First-principles data

## 2H-AlN, point defect Pd_Al, total spin moment of 3 μB in the 0 charge state and 2 μB in the -1 charge state
DD-r²SCAN results
(-/0) defect level above the top of the valence band: 2.96 eV
(-/0) defect level below the bottom of the conduction band: 3.69 eV